First-principles data

Formula  Symmetry  System  Theory  Remark  Result  experimental value
Cs<sub>12</sub>Hg<sub>11</sub>SnSb<sub>12</sub>Se<sub>36</sub>(010) slab  Cm, No. 8  -  r²SCAN  -  E<sub>surf</sub> 0.18 J m⁻²  -
VWO<sub>4</sub>(001) slab  Pbcn, No. 60  -  RPBE  -  RPBE-calculated hydrogen adsorption energy ΔE_H* 0.08 eV; RPBE-calculated nitrogen adsorption energy ΔE_N* 0.61 eV; difference in energy of adsorption (H minus N) at the GGA-RPBE level -0.53 eV  -
RbMo₃Te₃  P6₃/m  (10-10) slab  RPBE  relaxed again to an a axis 6% longer than its try's  CO adsorption energy using the revised PBE functional of Hammer, Hansen and Nørskov -0.10 eV; COOH adsorption energy using the revised PBE functional of Hammer, Hansen and Nørskov 0.11 eV; RPBE adsorption energy difference (CO minus COOH) -0.20 eV  -
Y2O2Te  I4/mmm  atoms: as cut  G0W0@r2SCAN  -  one-shot GW band gap 2.25 eV  -
Li2Mn2Si4O11  P-1  -  r2SCAN+U  -  atomic volume 11.4 Å³/atom  -
Ca<sub>23</sub>BiGe<sub>4</sub>O<sub>32</sub>  Amm2, No. 38  -  HSE  -  atomic volume 14.0 Å³/atom  -
hexagonal BaTiO3  P63/mmc  -  r²SCAN  -  crystallographic density D<sub>x</sub> 5.86 g/cm^3; ΔE vs. competing phases 8 meV per atom; cohesive energy (E<sub>coh</sub>) 6.44 eV per atom  density 5.806 g/cm³ (hexagonal)
LuCu<sub>4</sub>Rh<sub>3</sub>(SO<sub>4</sub>)<sub>8</sub>  C2/m, No. 12  -  HSE  -  magnetic moment per atom 0.00 μB/atom  -
BaMg28CdZn2O32  I4/mmm  -  r2SCANh  -  calculated fundamental gap including spin–orbit effects 4.12 eV; crystallographic density D<sub>x</sub> 4.14 g/cm^3; ΔE vs. competing phases 115 meV per atom  -
Ti<sub>5</sub>O  C2/c, No. 15  -  r²SCAN  -  atomic volume 14.9 Å³/atom  -
CdSiN<sub>2</sub>  Pna2<sub>1</sub>, No. 33  nitrogen-site vacancy  a hydrogen-like model (on r2SCAN+rVV10's band mass)  a hydrogen-like estimate  DD-RSH-CAM donor ionization energy 0.04 eV  -
LaMg6Zn4  P-6m2  (10-10) surface  r²SCAN  -  E<sub>surf</sub> 0.96 J m⁻²  -
rocksalt SrTe  -  neutral strontium-site vacancy, μ_Sr at the Sr-rich limit  r²SCAN  -  formation energy 6.47 eV  -
La<sub>3</sub>BiO<sub>6</sub>(110) slab  Ibca, No. 73  -  r²SCAN  -  E<sub>surf</sub> 0.73 J m⁻²  -
SrCa7Ti8O24  I-4m2  (114) surface  r²SCAN  -  E<sub>surf</sub> 1.25 J m⁻²  -
B<sub>2</sub>S<sub>2</sub>O<sub>9</sub>(001) slab  C2, No. 5  -  band alignment in G0W0 (on r2SCAN's bands)  -  G₀W₀ ionisation potential (IP) 12.05 eV; G0W0 electron affinity of the most stable surface 1.02 eV  -
Ru3Rh5  Pmm2  -  r²SCAN  -  crystallographic density D<sub>x</sub> 12.44 g/cm^3; ΔE vs. competing phases 19 meV per atom; cohesive energy (E<sub>coh</sub>) 5.75 eV per atom; density of states at the Fermi level 1.12 per eV per atom  -
La6Ir3Ga  Amm2  (122) surface  r²SCAN  perhaps lowered by a distortion  E<sub>surf</sub> 0.72 J m⁻²  -
CoHF<sub>3</sub>  P2<sub>1</sub>/c, No. 14  -  r2SCAN+U  -  bulk elastic modulus 50 GPa  -
CdZn<sub>2</sub>Se<sub>3</sub>  Cc, No. 9  substitutional silver on the zinc site  the study of a defect (r2SCAN+rVV10, against HSE06's band edges, with one trapped carrier's self-interaction removed)  -  mid-gap defect formation energy in the most favourable chemical-potential limit 0.44 eV; formation energy of the defect on its preferred site (Fermi level at midgap, most favourable chemical potentials) 0.44 eV  -
MnNi<sub>4</sub>Zn<sub>3</sub>(01-18) slab  R-3m, No. 166  slab: large  RPBE  -  RPBE-calculated hydrogen adsorption energy ΔE_H* -0.56 eV; RPBE-calculated sulfur adsorption energy ΔE_S* -2.03 eV; difference in energy of adsorption (H minus S) at the GGA-RPBE level 1.48 eV  -
pyrochlore Cd<sub>2</sub>Ta<sub>2</sub>O<sub>7</sub>  -  substitutional germanium on the cadmium site  the study of a defect in HSE06 (with r2SCAN's lattice and size correction)  -  HSE06 donor ionization energy 0.73 eV; deepest defect level from the nearest band edge (HSE06) 0.73 eV  -
TiFe2Al5  I4/mmm  -  r²SCAN  -  crystallographic density D<sub>x</sub> 4.33 g/cm^3; ΔE vs. competing phases 22 meV per atom; cohesive energy (E<sub>coh</sub>) 4.32 eV per atom; density of states at the Fermi level 0.47 per eV per atom  -
LaBiSe  P4/nmm, No. 129  neutral selenium-site vacancy  r2SCAN+rVV10  -  vacancy-induced change in total magnetic moment 0.00 μ_B  -
Ga<sub>4</sub>SnO<sub>8</sub>  C2/m, No. 12  -  r²SCAN  -  calculated E<sub>g</sub>^dir 2.94 eV  -
Zr3O3N2  Cmcm  -  r²SCAN  -  G-modulus 74 GPa; Young's modulus 196 GPa  -
PtAg<sub>6</sub>  R-3m, No. 166  -  r²SCAN  -  crystallographic density D<sub>x</sub> 11.74 g/cm^3; cohesive energy (E<sub>coh</sub>) 3.25 eV per atom; density of states at the Fermi level 0.25 per eV per atom  -
BaSr2RhO5  Immm  -  r²SCAN  -  calculated band gap 0.26 eV  -
FeAsTe  P21/c  -  r2SCAN+rVV10  -  crystallographic density D<sub>x</sub> 8.08 g/cm^3; ΔE vs. competing phases -17 meV per atom; cohesive energy (E<sub>coh</sub>) 3.64 eV per atom  density 7.98 g/cm³ (arsenopyrite type, 298 K, X-ray density)
Ge<sub>2</sub>TeSe  R-3m, No. 166  -  r2SCAN+rVV10  -  crystallographic density D<sub>x</sub> 6.08 g/cm^3; ΔE vs. competing phases 74 meV per atom; cohesive energy (E<sub>coh</sub>) 3.41 eV per atom  -
K<sub>6</sub>CdO<sub>4</sub>  P6<sub>3</sub>mc, No. 186  -  r²SCAN  -  electronic contribution to the dielectric constant from r2SCAN 3.14  -
Ba<sub>12</sub>V<sub>4</sub>O<sub>19</sub>  C2, No. 5  -  r²SCAN  the magnetic order is undecided  largest atomic magnetic moment 0.84 μ_B; μ_0M_s 0.07 T; absolute value of the spin polarization at E<sub>F</sub> 100 %; energy of the lowest non-ferromagnetic order relative to the ferromagnetic state 4 meV per magnetic atom  -